Simulation summary

Sc2Ni in Fd-3m, r2SCAN-optimized geometry / PBEsol + Boltzmann transport with a constant mean free path (remark: not checked against measurements) / transverse orbital magnetoresistance ratio averaged over three axes for field times mean free path of 100 T nm 2.7 % / transverse orbital magnetoresistance ratio averaged over three axes for field times mean free path of 1000 T nm 57 % / orbital LMR at B × MFP = 100 T nm (mean of three axes) 1.2 % / orbital LMR at B × MFP = 1000 T nm (mean of three axes) 16 %
Li2CdGe in Fm-3m, r2SCAN structure / HSE06 + Boltzmann transport with a constant mean free path (remark: not checked against measurements; the lattice has imaginary phonons at 295 K in one or more functionals) / transverse orbital magnetoresistance ratio averaged over three axes for field times mean free path of 100 T nm 1.7 % / transverse orbital magnetoresistance ratio averaged over three axes for field times mean free path of 1000 T nm 37 % / orbital LMR at B × MFP = 100 T nm (mean of three axes) 1.3 % / orbital LMR at B × MFP = 1000 T nm (mean of three axes) 15 %
S phase (Al2CuMg), r2SCAN cell and atomic positions, with b > c > a / LAK + Boltzmann transport with a constant mean free path (remark: not checked against measurements) / transverse orbital magnetoresistance ratio averaged over three axes for field times mean free path of 100 T nm 1.8 % / transverse orbital magnetoresistance ratio averaged over three axes for field times mean free path of 1000 T nm 35 % / orbital LMR at B × MFP = 100 T nm (mean of three axes) 0.96 % / orbital LMR at B × MFP = 1000 T nm (mean of three axes) 18 %
ScCuSi in P-62m, r2SCAN-optimized geometry / LAK + Boltzmann transport with a constant mean free path (remark: not checked against measurements) / transverse orbital magnetoresistance ratio averaged over three axes for field times mean free path of 100 T nm 1.5 % / transverse orbital magnetoresistance ratio averaged over three axes for field times mean free path of 1000 T nm 57 % / orbital LMR at B × MFP = 100 T nm (mean of three axes) 0.55 % / orbital LMR at B × MFP = 1000 T nm (mean of three axes) 13 %
Ta5N6 in P6_3/mcm, r2SCAN-optimized geometry / r²SCAN + Boltzmann transport with a constant mean free path (remark: not checked against measurements) / transverse orbital magnetoresistance ratio averaged over three axes for field times mean free path of 100 T nm 2.3 % / transverse orbital magnetoresistance ratio averaged over three axes for field times mean free path of 1000 T nm 39 % / orbital LMR at B × MFP = 100 T nm (mean of three axes) 1.0 % / orbital LMR at B × MFP = 1000 T nm (mean of three axes) 16 %
SrPdTl2 in Cmcm, r2SCAN cell and atomic positions, with b > c > a / HSE06 + Boltzmann transport with a constant mean free path (remark: not checked against measurements) / transverse orbital magnetoresistance ratio averaged over three axes for field times mean free path of 100 T nm 3.3 % / transverse orbital magnetoresistance ratio averaged over three axes for field times mean free path of 1000 T nm 63 % / orbital LMR at B × MFP = 100 T nm (mean of three axes) 1.3 % / orbital LMR at B × MFP = 1000 T nm (mean of three axes) 18 %
MoNiP8 in P-31c, r2SCAN-optimized geometry / r²SCAN + Boltzmann transport with a constant mean free path (remark: not checked against measurements) / transverse orbital magnetoresistance ratio averaged over three axes for field times mean free path of 100 T nm 5.6 % / transverse orbital magnetoresistance ratio averaged over three axes for field times mean free path of 1000 T nm 140 % / orbital LMR at B × MFP = 100 T nm (mean of three axes) 3.0 % / orbital LMR at B × MFP = 1000 T nm (mean of three axes) 44 %
WAl12 in Im-3, r2SCAN structure / LAK + Boltzmann transport with a constant mean free path (remark: not checked against measurements) / transverse orbital magnetoresistance ratio averaged over three axes for field times mean free path of 100 T nm 4.3 % / transverse orbital magnetoresistance ratio averaged over three axes for field times mean free path of 1000 T nm 100 % / orbital LMR at B × MFP = 100 T nm (mean of three axes) 2.5 % / orbital LMR at B × MFP = 1000 T nm (mean of three axes) 44 %
LaIn3 in Pm-3m, r2SCAN-optimized geometry / r²SCAN + SOC + Boltzmann transport with a constant mean free path (remark: not checked against measurements) / transverse orbital magnetoresistance ratio averaged over three axes for field times mean free path of 100 T nm 2.0 % / transverse orbital magnetoresistance ratio averaged over three axes for field times mean free path of 1000 T nm 43 % / orbital LMR at B × MFP = 100 T nm (mean of three axes) 1.3 % / orbital LMR at B × MFP = 1000 T nm (mean of three axes) 24 %
Cu3Au-type LiAu3, r2SCAN-optimized geometry / LAK + Boltzmann transport with a constant mean free path (remark: not checked against measurements) / transverse orbital magnetoresistance ratio averaged over three axes for field times mean free path of 100 T nm 2.8 % / transverse orbital magnetoresistance ratio averaged over three axes for field times mean free path of 1000 T nm 56 % / orbital LMR at B × MFP = 100 T nm (mean of three axes) 0.80 % / orbital LMR at B × MFP = 1000 T nm (mean of three axes) 17 %
Heusler Cu2ZrIn, r2SCAN-optimized geometry / HSE06 + Boltzmann transport with a constant mean free path (remark: not checked against measurements) / transverse orbital magnetoresistance ratio averaged over three axes for field times mean free path of 100 T nm 0.20 % / transverse orbital magnetoresistance ratio averaged over three axes for field times mean free path of 1000 T nm 11 % / orbital LMR at B × MFP = 100 T nm (mean of three axes) 0.27 % / orbital LMR at B × MFP = 1000 T nm (mean of three axes) 14 %
Pd5HgAs in P4/mmm, r2SCAN-optimized geometry / LAK + Boltzmann transport with a constant mean free path (remark: not checked against measurements) / transverse orbital magnetoresistance ratio averaged over three axes for field times mean free path of 100 T nm 1.8 % / transverse orbital magnetoresistance ratio averaged over three axes for field times mean free path of 1000 T nm 43 % / orbital LMR at B × MFP = 100 T nm (mean of three axes) 0.76 % / orbital LMR at B × MFP = 1000 T nm (mean of three axes) 17 %
TiCuSi in Pnma, r2SCAN cell and atomic positions, with c > a > b / r²SCAN + Boltzmann transport with a constant mean free path (remark: not checked against measurements) / transverse orbital magnetoresistance ratio averaged over three axes for field times mean free path of 100 T nm 1.6 % / transverse orbital magnetoresistance ratio averaged over three axes for field times mean free path of 1000 T nm 44 % / orbital LMR at B × MFP = 100 T nm (mean of three axes) 0.98 % / orbital LMR at B × MFP = 1000 T nm (mean of three axes) 27 %
BaAg2As2 in I4/mmm, r2SCAN-optimized geometry / PBEsol + Boltzmann transport with a constant mean free path (remark: not checked against measurements) / transverse orbital magnetoresistance ratio averaged over three axes for field times mean free path of 100 T nm 2.4 % / transverse orbital magnetoresistance ratio averaged over three axes for field times mean free path of 1000 T nm 58 % / orbital LMR at B × MFP = 100 T nm (mean of three axes) 0.81 % / orbital LMR at B × MFP = 1000 T nm (mean of three axes) 8.6 %
LaMgGa in P-62m, r2SCAN-optimized geometry / r²SCAN + SOC + Boltzmann transport with a constant mean free path (remark: not checked against measurements) / transverse orbital magnetoresistance ratio averaged over three axes for field times mean free path of 100 T nm 3.6 % / transverse orbital magnetoresistance ratio averaged over three axes for field times mean free path of 1000 T nm 120 % / orbital LMR at B × MFP = 100 T nm (mean of three axes) 1.1 % / orbital LMR at B × MFP = 1000 T nm (mean of three axes) 14 %
Ti2P in P-62m, r2SCAN-optimized geometry / HSE06 + Boltzmann transport with a constant mean free path (remark: not checked against measurements) / transverse orbital magnetoresistance ratio averaged over three axes for field times mean free path of 100 T nm 1.9 % / transverse orbital magnetoresistance ratio averaged over three axes for field times mean free path of 1000 T nm 47 % / orbital LMR at B × MFP = 100 T nm (mean of three axes) 0.85 % / orbital LMR at B × MFP = 1000 T nm (mean of three axes) 14 %
HfCo6Ge6 in P6/mmm, r2SCAN-optimized geometry / HSE06 + Boltzmann transport with a constant mean free path (remark: not checked against measurements) / transverse orbital magnetoresistance ratio averaged over three axes for field times mean free path of 100 T nm 1.8 % / transverse orbital magnetoresistance ratio averaged over three axes for field times mean free path of 1000 T nm 44 % / orbital LMR at B × MFP = 100 T nm (mean of three axes) 0.61 % / orbital LMR at B × MFP = 1000 T nm (mean of three axes) 14 %
CaIrIn4 in Pmma, crystal structure from r²SCAN, cell edges b, c, a in order of increasing length / r²SCAN + SOC + Boltzmann transport with a constant mean free path (remark: not checked against measurements) / transverse orbital magnetoresistance ratio averaged over three axes for field times mean free path of 100 T nm 1.8 % / transverse orbital magnetoresistance ratio averaged over three axes for field times mean free path of 1000 T nm 51 % / orbital LMR at B × MFP = 100 T nm (mean of three axes) 0.38 % / orbital LMR at B × MFP = 1000 T nm (mean of three axes) 8.3 %
LaNi5P3 in Cmcm, r2SCAN structure, axes a < c < b / PBEsol + Boltzmann transport with a constant mean free path (remark: not checked against measurements) / transverse orbital magnetoresistance ratio averaged over three axes for field times mean free path of 100 T nm 2.5 % / transverse orbital magnetoresistance ratio averaged over three axes for field times mean free path of 1000 T nm 46 % / orbital LMR at B × MFP = 100 T nm (mean of three axes) 0.96 % / orbital LMR at B × MFP = 1000 T nm (mean of three axes) 14 %
NbRu in P4/mmm, r2SCAN-optimized geometry / r²SCAN + Boltzmann transport with a constant mean free path (remark: not checked against measurements; the lattice has imaginary phonons at 295 K in one or more functionals) / transverse orbital magnetoresistance ratio averaged over three axes for field times mean free path of 100 T nm 0.44 % / transverse orbital magnetoresistance ratio averaged over three axes for field times mean free path of 1000 T nm 19 % / orbital LMR at B × MFP = 100 T nm (mean of three axes) 0.23 % / orbital LMR at B × MFP = 1000 T nm (mean of three axes) 7.4 %
Pt2CuIn in P4/mmm, r2SCAN structure / r²SCAN + SOC + Boltzmann transport with a constant mean free path (remark: not checked against measurements) / transverse orbital magnetoresistance ratio averaged over three axes for field times mean free path of 100 T nm 1.9 % / transverse orbital magnetoresistance ratio averaged over three axes for field times mean free path of 1000 T nm 55 % / orbital LMR at B × MFP = 100 T nm (mean of three axes) 0.74 % / orbital LMR at B × MFP = 1000 T nm (mean of three axes) 19 %
La3HfBi5 in P6_3/mcm, r2SCAN-optimized geometry / PBEsol + Boltzmann transport with a constant mean free path (remark: not checked against measurements; without dispersion, so weakly bound layers or chains may lie too far apart) / transverse orbital magnetoresistance ratio averaged over three axes for field times mean free path of 100 T nm 3.6 % / transverse orbital magnetoresistance ratio averaged over three axes for field times mean free path of 1000 T nm 48 % / orbital LMR at B × MFP = 100 T nm (mean of three axes) 2.5 % / orbital LMR at B × MFP = 1000 T nm (mean of three axes) 25 %
CsCu4Se3 in P4/mmm, r2SCAN-optimized geometry / LAK + Boltzmann transport with a constant mean free path (remark: not checked against measurements) / transverse orbital magnetoresistance ratio averaged over three axes for field times mean free path of 100 T nm 0.96 % / transverse orbital magnetoresistance ratio averaged over three axes for field times mean free path of 1000 T nm 29 % / orbital LMR at B × MFP = 100 T nm (mean of three axes) 0.20 % / orbital LMR at B × MFP = 1000 T nm (mean of three axes) 2.9 %
MoNi3 in Pmmn, r2SCAN cell and atomic positions, with b > c > a / PBEsol + Boltzmann transport with a constant mean free path (remark: not checked against measurements) / transverse orbital magnetoresistance ratio averaged over three axes for field times mean free path of 100 T nm 0.99 % / transverse orbital magnetoresistance ratio averaged over three axes for field times mean free path of 1000 T nm 30 % / orbital LMR at B × MFP = 100 T nm (mean of three axes) 0.42 % / orbital LMR at B × MFP = 1000 T nm (mean of three axes) 14 %
Cu5Sn2Te7 in C2, crystal structure from r²SCAN, cell edges b, c, a in order of increasing length / LAK + Boltzmann transport with a constant mean free path (remark: not checked against measurements; without dispersion, so weakly bound layers or chains may lie too far apart) / transverse orbital magnetoresistance ratio averaged over three axes for field times mean free path of 100 T nm 2.2 % / transverse orbital magnetoresistance ratio averaged over three axes for field times mean free path of 1000 T nm 50 % / orbital LMR at B × MFP = 100 T nm (mean of three axes) 1.4 % / orbital LMR at B × MFP = 1000 T nm (mean of three axes) 26 %
A15 V3As, r2SCAN-optimized geometry / HSE06 + Boltzmann transport with a constant mean free path (remark: not checked against measurements; this method found a gap on its coarse mesh, which may be false) / transverse orbital magnetoresistance ratio averaged over three axes for field times mean free path of 100 T nm 8.3 % / transverse orbital magnetoresistance ratio averaged over three axes for field times mean free path of 1000 T nm 160 % / orbital LMR at B × MFP = 100 T nm (mean of three axes) 2.6 % / orbital LMR at B × MFP = 1000 T nm (mean of three axes) 20 %
Ba3CrN3 in P6_3/m, r2SCAN-optimized geometry / HSE06 + Boltzmann transport with a constant mean free path (remark: not checked against measurements; the structure isn't fully relaxed) / transverse orbital magnetoresistance ratio averaged over three axes for field times mean free path of 100 T nm 0.58 % / transverse orbital magnetoresistance ratio averaged over three axes for field times mean free path of 1000 T nm 45 % / orbital LMR at B × MFP = 100 T nm (mean of three axes) 0.38 % / orbital LMR at B × MFP = 1000 T nm (mean of three axes) 24 %
YPtSi in Pnma, r2SCAN cell and atomic positions, with c > a > b / LAK + Boltzmann transport with a constant mean free path (remark: not checked against measurements) / transverse orbital magnetoresistance ratio averaged over three axes for field times mean free path of 100 T nm 2.5 % / transverse orbital magnetoresistance ratio averaged over three axes for field times mean free path of 1000 T nm 54 % / orbital LMR at B × MFP = 100 T nm (mean of three axes) 1.5 % / orbital LMR at B × MFP = 1000 T nm (mean of three axes) 25 %
LuNiAl2 in Cmcm, r2SCAN structure, axes a < c < b / r²SCAN + Boltzmann transport with a constant mean free path (remark: not checked against measurements) / transverse orbital magnetoresistance ratio averaged over three axes for field times mean free path of 100 T nm 0.97 % / transverse orbital magnetoresistance ratio averaged over three axes for field times mean free path of 1000 T nm 24 % / orbital LMR at B × MFP = 100 T nm (mean of three axes) 0.41 % / orbital LMR at B × MFP = 1000 T nm (mean of three axes) 8.9 %
YMgTl in P-62m, r2SCAN-optimized geometry / HSE06 + Boltzmann transport with a constant mean free path (remark: not checked against measurements) / transverse orbital magnetoresistance ratio averaged over three axes for field times mean free path of 100 T nm 2.0 % / transverse orbital magnetoresistance ratio averaged over three axes for field times mean free path of 1000 T nm 110 % / orbital LMR at B × MFP = 100 T nm (mean of three axes) 0.55 % / orbital LMR at B × MFP = 1000 T nm (mean of three axes) 12 %
L21 YPd2Sn, r2SCAN-optimized geometry / HSE06 + Boltzmann transport with a constant mean free path (remark: not checked against measurements; the lattice has imaginary phonons at 295 K in one or more functionals) / transverse orbital magnetoresistance ratio averaged over three axes for field times mean free path of 100 T nm 1.3 % / transverse orbital magnetoresistance ratio averaged over three axes for field times mean free path of 1000 T nm 36 % / orbital LMR at B × MFP = 100 T nm (mean of three axes) 0.96 % / orbital LMR at B × MFP = 1000 T nm (mean of three axes) 24 %
BaAu2In2 in Pnma, r2SCAN structure, axes b < a < c / PBEsol + Boltzmann transport with a constant mean free path (remark: not checked against measurements) / transverse orbital magnetoresistance ratio averaged over three axes for field times mean free path of 100 T nm 5.3 % / transverse orbital magnetoresistance ratio averaged over three axes for field times mean free path of 1000 T nm 100 % / orbital LMR at B × MFP = 100 T nm (mean of three axes) 2.6 % / orbital LMR at B × MFP = 1000 T nm (mean of three axes) 36 %